First-principles data

r2SCAN+rVV10 run on C₁₂H₁₀Cl₂CuN₂O₅ in P1̄ finished: Cu local moment = 0.61 μB
r2SCAN+U+rVV10 run on VHCl4 in C2/c finished: energy separation between the spin-up and spin-down valence band maxima = 0.98 eV, energy of the other spin channel's band edge above the conduction band minimum = 1.23 eV
r2SCAN meta-GGA run on ordered Sc₅Sb₁.₅As₁.₅ in P6̄2m finished: mean Bader atomic volume of scandium = 13.8 Å^3, mean Bader atomic volume of antimony = 35.6 Å^3, mean Bader atomic volume of arsenic = 31.2 Å^3
r2SCAN meta-GGA run on Ti₂CrNa₂S₆ in C2/m finished: shortest Cr–S bond length = 2.42 Å, shortest Ti–S bond length = 2.43 Å, shortest Na–S bond length = 2.82 Å
r2SCAN+rVV10 run on Bi₄Y₅P in I4/m finished: Y 4d partial density of states at the Fermi level per eV per Y atom = 0.15, Bi 6s partial density of states at the Fermi level per eV per Bi atom = 0.001, Bi 6p partial density of states at the Fermi level per eV per Bi atom = 0.10, P 3p partial density of states at the Fermi level per eV per P atom = 0.046
r2SCAN meta-GGA run on Rb2NaPuO4 in P2/m finished: magnitude of m_s(Pu) with SOC = 2.51 μB
r2SCAN meta-GGA run on ZrCaO₃ in Pbam finished: Zr 4d PDOS per atom integrated over occupied states = 1.8, band center ε_4d − E_VBM of occupied Zr states = -2.67 eV, O 2p PDOS per atom integrated over occupied states = 5.1, band center ε_2p − E_VBM of occupied O states = -1.58 eV
r2SCAN meta-GGA run on Sn₃CoBa in I4mm finished: mean Bader atomic volume of barium = 26.2 Å^3, mean Bader atomic volume of cobalt = 17.4 Å^3, mean Bader atomic volume of tin = 27.8 Å^3
r2SCAN+rVV10 run on Sc₂Ca₂Sb₂P in I4/mmm finished: Sc quadrupolar coupling constant C_Q (absolute value) = 49.5 MHz, highest pure quadrupole resonance frequency of scandium = 10.5 MHz, EFG V_zz (Sb) = -6.37 ×10²¹ V/m², electric field gradient asymmetry η at the antimony nucleus = 0.00, Sb quadrupolar coupling constant C_Q (absolute value) = 83.6 MHz, highest pure quadrupole resonance frequency of antimony = 25.1 MHz
r2SCAN meta-GGA run on NbO₂ in P1̄ finished: plasma frequency ω_p = 2.45 eV, √⟨v_F²⟩ = 3.58 ×10⁵ m/s, ρλ = 30.6 ×10⁻¹⁶ Ω m², minimum unscreened plasma frequency = 0.96 eV, plasma frequency along the direction where it is highest = 3.40 eV, resistivity–mean free path product along the best axis = 17.2 ×10⁻¹⁶ Ω m²
r2SCAN+rVV10 run on BaBiAs in C2/m finished: DOS(E_F) (with SOC) = 0.21 per eV per atom
r2SCAN meta-GGA run on Hf₂PaLi₃Se₆ in C2/m finished: EFG V_zz (Hf) = -4.33 ×10²¹ V/m², electric field gradient asymmetry η at the hafnium nucleus = 0.25, Hf quadrupolar coupling constant C_Q (absolute value) = 353 MHz, highest pure quadrupole resonance frequency of hafnium = 75.2 MHz
r2SCAN meta-GGA run on SnMgLa₂ in Fm3̄m finished: DOS at the Fermi level = 0.63 per eV per atom
r2SCAN+rVV10 run on C₅H₅CuIN₃O₂ in P2₁/c finished: electron density-of-states effective mass = 17 m0, 300 K effective density of conduction-band states N_C = 1.8e+21 per cm³, energy offset of the second conduction band from the first = 0.00 eV, effective mass of a hole (m*_h) = 1.0 m0, DOS effective mass m*_DOS (holes) = 1.9 m0, hole effective density of states (Nv) at 300 K = 6.7e+19 per cm³
r2SCAN meta-GGA run on SnIn₂ZnF₆ in R3̄ finished: rigidity modulus = 15.4 GPa, Young's modulus = 41.7 GPa, Poisson ratio (ν) = 0.35, crystallographic density D_x = 5.47 g/cm3, hydrostatic bulk modulus = 47.2 GPa, Ranganathan–Ostoja-Starzewski anisotropy index = 1.9
r2SCAN+U run on Cs2Sr2NpO6 in C2/m finished: EFG V_zz (Cs) = -16.2 ×10²¹ V/m², electric field gradient asymmetry η at the cesium nucleus = 0.16, Cs quadrupolar coupling constant C_Q (absolute value) = 1.34 MHz, highest pure quadrupole resonance frequency of cesium = 0.287 MHz, EFG V_zz (Sr) = 9.06 ×10²¹ V/m², electric field gradient asymmetry η at the strontium nucleus = 0.13